We ran optB88-vdW//rev-vdW-DF2 on the reaction Al(CH3)2* + MoF5* → Al(CH3)2F* + MoF4* on Mo(110) (remark: the same calculation in rev-vdW-DF2 missed its lab check; only an estimate, as no saddle converged; the top lies below the separated reactants or products) and found that its activation barrier from the separately adsorbed reactants is -0.06 eV.

We ran optB88-vdW//rev-vdW-DF2 on the reaction CH2* + O* → CH* + OH* on the Ru(0001) surface (remark: the same calculation in rev-vdW-DF2 missed its lab check) and found that its activation barrier from the separately adsorbed reactants is 1.33 eV.

We ran HSE06 on r²SCAN geometries on a Ga atom (neighbours O at 1.85, 1.88 and 1.88 Å; H at 1.55 Å; nearest metal Zn at 3.09 Å; 1.55 Å from the defect) at an O vacancy holding one H (charge -1; as H on metal; the missing O was bonded to 1 Ga and 2 Zn; nearest metals Ga at 1.6 Å, Zn at 2.4 Å, Zn at 2.8 Å, Zn at 3.3 Å and Ga at 3.3 Å) in a-InGaZnO4 (low density, 5.53 g/cc) (remark: such values missed their lab check; a learned potential made the glass; metals trap two of the electrons, and in HSE06 such forms are almost never as stable as charge +1) and found that its quadrupole coupling C_Q of ⁷¹Ga is -25.6 MHz and its field-gradient asymmetry η is 0.05.

When a Ga atom (with a share of the trapped electrons; neighbours O at 1.88, 1.96 and 2.02 Å; nearest metal Ga at 2.51 Å; 1.89 Å from the defect) at an O vacancy (charge 0; the missing O was bonded to 3 Ga; nearest metals Ga at 1.2 Å, Ga at 1.9 Å, Ga at 2.5 Å, Ga at 3.3 Å and Ga at 3.4 Å) in non-crystalline Ga2O3 is calculated with HSE06 on r²SCAN geometries (remark: such values missed their lab check; a learned potential made the glass; includes a lasting rearrangement of the glass; the sign means little, as η is near 1), the quadrupole coupling C_Q of ⁷¹Ga is 30.9 MHz and the field-gradient asymmetry η is 0.98.

When ReNbSi (Ima2, No. 46) (geometry optimized at the r²SCAN level, axis convention c < a < b) is calculated with r²SCAN + spin-orbit coupling, the product ρλ of resistivity and mean free path (constant mean free path, along a) is 32.2 ×10⁻¹⁶ Ω m², the product ρλ of resistivity and mean free path (constant mean free path, along b) is 39.1 ×10⁻¹⁶ Ω m², the product ρλ of resistivity and mean free path (constant mean free path, along c) is 48.3 ×10⁻¹⁶ Ω m² and the product ρλ of resistivity and mean free path (constant mean free path, from the conductivity's mean over directions) is 38.8 ×10⁻¹⁶ Ω m².

When the gas-phase abstraction Ir(MeCp)(chd) + CH3 → Ir(cyclo[CH2CHCHCHCHCH])(MeCp) + CH4 (chd: 1,3-cyclohexadiene) is calculated with PBE0-D3(BJ)//ωB97X-D3(BJ) (remark: the same calculation in ωB97M-V missed its lab check on transition metals' reaction enthalpies), the reaction enthalpy at 298 K is -65.4 kJ/mol.

When an In atom (bonded to 6 O and 1 H; to 6 O without the defect; 2.33 Å from the defect) at interstitial H (charge -1; as H on metal; nearest metals In at 1.9 Å, In at 2.3 Å, In at 2.7 Å, In at 3.2 Å and Ga at 3.4 Å) in amorphous ternary oxide containing indium and gallium in a mole ratio of 1 to 1 is calculated with HSE06 on r²SCAN geometries (remark: such values missed their lab check, which had only other elements; a learned potential made the glass; usually not the lowest form at this charge), the quadrupole coupling C_Q of ¹¹⁵In is -185 MHz.

When the isolated neutral H–Pd diatomic system (head-on impact, CM-frame energies, lowest electronic state obtained) is calculated with scalar-relativistic LDA (remark: not checked against measurements), the distance of closest approach (at 1000 eV) is 0.1922 Å and the distance of closest approach (at 3000 eV) is 0.1032 Å.

When an ordered monolayer of the carboxylic acid C13H26O2 (R-COOH → RCOO* + H*, R = dodecyl, H* on a surface anion) on adsorbate-free Cu2O(111) (packing density 3.23 molecules/nm², 1 per supercell) is calculated with BEEF-vdW on rev-vdW-DF2 geometries (remark: not checked against measurements; a non-stoichiometric surface may be more stable; protons moved, so the layer isn't quite the equation's product; includes a rearrangement of the surface), the reaction energy per molecule (from the uncoated surface and the gas, negative if favourable) is -2.15 eV.

When layered hexagonal (held flat) Al0.67Sc0.33N with Gd on 4.17% of the cation sites (stress-free, one quasi-random Al30Sc16Gd2N48 cell) is calculated with HSE06 on r²SCAN+rVV10 geometries (remark: not checked against measurements), the energy relative to the wurtzite phase is 94.9 meV per formula unit.

We ran r²SCAN + T-matrix and Boltzmann transport on a C-on-N substitution (C_N) in β-silicon nitride (N 2c site on the threefold axis, -1 charge state, free-carrier scattering neglected, defect concentration 1 × 10²⁰ cm⁻³, directionally averaged) (remark: this method missed its lab check on dopants that give free carriers; the defect's scattering is probably a little low; the change in the bonds probably reaches beyond the atoms calculated; this method makes the pure crystal's conductivity far too high) and found that its lattice thermal conductivity at 300 K (free paths limited by boundaries to 20 nm) is 23.7 W/(m K), its lattice thermal conductivity at 300 K (free paths limited by boundaries to 100 nm) is 59.7 W/(m K) and its lattice thermal conductivity at 300 K (free paths limited by boundaries to 1000 nm) is 124 W/(m K).

We ran r²SCAN ΔSCF on a Sn–Li defect pair (Sn_Si–Li_i) in silicon (charge +1, atom: Li with 9 Si at 2.45 to 2.77 Å and 1 Sn at 2.78 Å, part of the defect) (remark: such values missed their lab check, which had only other elements; one k-point can split like atoms by about 0.3 eV) and found that its core-level Li 1s binding-energy shift (relative to interstitial Li at charge +1) is 0.00 eV, its initial-state part of the Li 1s shift (relative to interstitial Li at charge +1) is 0.00 eV and its final-state (screening) part of the Li 1s shift (relative to interstitial Li at charge +1) is 0.00 eV.

When single Cs atom on freestanding 1H-MoSe2 monolayer with one Se vacancy in the top Se layer is calculated with HSE06+rVV10 on r²SCAN+rVV10 geometries (remark: the same calculation in r2SCAN+rVV10 missed its lab check), the binding energy (at its deepest site, against the free atom, positive if bound) is 3.17 eV, the energy relative to the free atom (at the transition state for passing through) is 5.83 eV, the energy relative to an adatom on the pristine sheet (at its deepest site) is -1.35 eV and the energy relative to an adatom on the pristine sheet (at the transition state for passing through) is 7.64 eV.

When vanadium trialuminide (I4/mmm, No. 139) (D0_22 structure, 0.2 at.% excess V) is calculated with PBEsol + transition-state theory with r²SCAN vibrations (remark: the same calculation in r2SCAN missed its lab check on diffusion in compounds; a lower path may exist), the Arrhenius activation energy at 300 °C of the net-transport (not tracer) diffusivity of Al (in the basal plane) is 2.17 eV, the log10 of the net-transport (not tracer) diffusivity of Al in cm²/s at 100 °C (in the basal plane) is -31.4, the log10 of the net-transport (not tracer) diffusivity of Al in cm²/s at 300 °C (in the basal plane) is -21.1 and the log10 of the net-transport (not tracer) diffusivity of Al in cm²/s at 400 °C (in the basal plane) is -18.3.

When gaseous RhF(OH) (name: fluoro(hydroxo)rhodium) is calculated with ωB97M-V//ωB97X-D3(BJ), the Rh 4d share of the extra electron's orbital in the relaxed anion is 53 %, the Rh 5s share of the extra electron's orbital in the relaxed anion is 38 %, the O 2p share of the extra electron's orbital in the relaxed anion is 4 % and the root-mean-square radius of the extra electron's orbital in the relaxed anion is 1.5 Å.

We ran PBEsol on HSE06 geometries on Al on Ga's site next to a vacancy of Ga in wurtzite GaN (P63mc) (charge -1, spin 1, about C1 symmetry, nucleus: Al with 4 N at 1.80 to 1.92 Å, part of the defect, 3.87 Å from the atom with the most spin) (remark: the isotropic part lacks core polarization) and found that its isotropic ²⁷Al hyperfine coupling a is -3.05 MHz and its axial ²⁷Al hyperfine coupling b (A∥ = a + 2b) is 0.17 MHz.